Computed values

PH3 adsorbed on GaN(0001) with NH2 on 3/4 of the top Ga atoms and NH3 on the remaining 1/4, molecular adsorption, coverage 0.95 nm⁻² by r2SCAN+rVV10 (remark: the slab has an unscreened polarization field) => deformation energy of the surface 0.00 eV, deformation energy of the adsorbate 0.00 eV, interaction energy of the deformed adsorbate and surface -0.23 eV, nonlocal dispersion term of the adsorption energy -0.12 eV, zero-point energy change on adsorption 0.04 eV, highest harmonic wavenumber of the adsorbate 2409 cm-1
Al(CH3)3I on Mo(110) by r2SCAN+rVV10//rev-vdW-DF2 (remark: the same calculation in rev-vdW-DF2 missed its lab check; an adsorbate has partly split; a pose with a barely broken bond is lower; some starts fell apart, so it may be short-lived) => formation energy (against Al(s), CH4(g), HI(g) and H2(g)) -1.48 eV
non-crystalline In–Ga–Zn oxide with [In]:[Ga]:[Zn] = 2:1:3, In atom (neighbours O at 2.13, 2.13, 2.20, 2.20 and 2.58 Å; H at 1.88 Å; nearest metal In at 3.16 Å; 1.88 Å from the defect) at an O vacancy holding two H (charge 0; as two H on metals; the missing O was bonded to 1 In and 2 Zn; nearest metals Zn at 2.2 Å, In at 2.2 Å, Zn at 2.4 Å, In at 2.9 Å and Zn at 3.2 Å) by LAK ΔSCF on r2SCAN geometries (remark: not checked against measurements; a learned potential made the glass) => core-level In 3d binding-energy shift (relative to its element's mean in the defect-free film) 0.12 eV
non-crystalline In-Zn oxide of metal composition In:Zn = 1:3, Zn atom (bonded to 4 O; 2.41 Å from the defect) at interstitial H (charge +1; as a hydroxyl; nearest metals Zn at 2.3 Å, Zn at 2.4 Å, Zn at 2.5 Å, Zn at 2.6 Å and Zn at 2.7 Å) by LAK on r2SCAN geometries (remark: such values missed their lab check; a learned potential made the glass) => quadrupole coupling C_Q of ⁶⁷Zn 22.6 MHz
non-crystalline In–Ga–Zn oxide with [In]:[Ga]:[Zn] = 1:2:1, O atom (bonded to 2 In and 2 Ga; 3.75 Å from the defect) at an O vacancy (charge +2; the missing O was bonded to 1 In, 1 Ga and 1 Zn; nearest metals Zn at 2.1 Å, Ga at 2.7 Å, In at 2.9 Å, Zn at 3.4 Å and Ga at 3.5 Å) by r²SCAN (remark: such values missed their lab check; a learned potential made the glass; includes a lasting rearrangement of the glass) => quadrupole coupling C_Q of ¹⁷O 3.45 MHz, field-gradient asymmetry η 0.39
o-Hf0.5Zr0.5O2 layer with TiN(111) contacts on both sides and a surplus of 5.6 O atoms per nm², Ti atom (bonded to 3 N at 2.08 to 2.09 Å and 2 O at 2.17 to 2.29 Å; 3.5 Å from the defect's centre; in the electrode's outer plane that the polarization points towards) at F on O's site (2.0 Å into the orthorhombic Hf0.5Zr0.5O2 from the electrode's outer plane that the polarization points towards) in a stack by LAK ΔSCF on r2SCAN geometries (remark: atoms' shifts narrowly missed their lab check; one small model of the interface; the oxide has a head-to-head domain wall) => core-level Ti 2p3/2 binding energy (from the Fermi level, calibrated to one measured line) 454.55 eV, core-level Ti 2p binding-energy shift (relative to the mean line inside the electrode without the defect) -0.47 eV
(101)-oriented alpha-cristobalite SiO2 with 4.9 Q3 Si-OH surface sites per nm², band of the symmetric C-H stretch of CH2 bonded to C and Si (one mode per cell) at the reacting site after the step O-H* + Si(nPr)(OMe)3 → O-Si(nPr)(OMe)2* + MeOH, cell covering 1.6 square nanometres by rev-vdW-DF2 (remark: not checked against measurements; the product may have lower forms) => infrared intensity (per cell, field normal to the surface) 3.8 km/mol
scission of SiF3I* into SiF3* and I* on Si-terminated MnP-type RhSi(011) (cell axes ordered b < a < c) by rev-vdW-DF2 (remark: not checked against measurements) => reaction energy (each species adsorbed separately) -1.37 eV
cleavage of the Si–N bond of the silicon nitride cluster model Si(NH2)2(OH)-NHSiH3 by HF in aqueous solution, plus 3 explicit H2O, etchant conc. 1 M, proceeding associatively by r2SCAN-D4/SMD//B3LYP-D4 (remark: this method missed its lab check; in ωB97M-V/SMD it lies below a neighboring minimum, so is no barrier from that side) => Gibbs energy of the second transition state relative to the separated reactants (H transfer, 25 °C) -14.6 kJ/mol, Gibbs energy of the fifth transition state relative to the separated reactants (H transfer, 25 °C) -36.1 kJ/mol, Gibbs energy of the seventh transition state relative to the separated reactants (Si-N breaks, 25 °C) -25.5 kJ/mol
PdAl in P213, (201) surface, outer planes as cut: Pd/Al/Al/Al at depths of 0.0/0.2/0.5/0.9 Å by rev-vdW-DF2 (remark: not checked against measurements) => surface energy (at mid-range chemical potentials) 1.88 J/m², surface energy (Al-poor limit) 2.02 J/m², surface energy (Al-rich limit) 1.74 J/m²
dissociative attachment process e + TiF4(PH3) → F⁻ + TiF3(PH3) in the gas phase by ωB97M-V//ωB97X-D3(BJ) (remark: not checked against measurements) => thermochemical threshold energy at 0 K 1.99 eV
reaction TiCpCl3* + H* → TiCl3* + CpH* on Al-terminated Al3Ti(110) by harmonic transition-state theory on RPBE//rev-vdW-DF2 (remark: the path may rise further; a lower minimum lies just before the saddle; only an estimate, as no saddle converged) => log10 of the forward rate constant in s⁻¹ (200 °C, per site at unit coverages) 7.4, log10 of the forward rate constant in s⁻¹ (300 °C, per site at unit coverages) 8.1, log10 of the forward rate constant in s⁻¹ (400 °C, per site at unit coverages) 8.6
copper arsenide (Cu2As) in P4/nmm, #129, r2SCAN lattice parameters and atomic positions by PBEsol + Boltzmann transport with a constant mean free path (remark: the same calculation in r2SCAN missed its lab check) => ordinary weak-field Hall coefficient at 295 K (negative if electron-like) (field along a) 0.291 ×10⁻¹⁰ m³/C, ordinary weak-field Hall coefficient at 295 K (negative if electron-like) (field along c) 1.71 ×10⁻¹⁰ m³/C, ordinary weak-field Hall coefficient at 295 K (negative if electron-like) (averaged over directions) 0.764 ×10⁻¹⁰ m³/C
gas-phase reaction Bi(NEtMe)3 → Bi(NEtMe)2 + NEtMe by a collision-limit estimate on ωB97M(2)//PBE0-D3(BJ) (remark: not checked against measurements) => log10 of an upper bound on the high-pressure rate constant in s⁻¹ (200 °C) -1.1, log10 of an upper bound on the high-pressure rate constant in s⁻¹ (300 °C) 2.7, log10 of an upper bound on the high-pressure rate constant in s⁻¹ (400 °C) 5.3
reaction CH3C(O)OOH + [Si(OH)3(BH3)]⁻ → CH3COOH + [Si(OH)3(OBH3)]⁻ in aqueous solution, purely implicit solvation in pure water, undissociated molecules at 1 M by DLPNO-CCSD(T)/CBS//B3LYP-D4 plus ωB97M-V/SMD solvation (remark: checked against only a few measurements) => Gibbs energy of reaction at 25 °C -499.0 kJ/mol
gaseous HfI2 by r2SCAN-D4//PBE0-D3(BJ) => energy of the triplet relative to the singlet 10.6 kJ/mol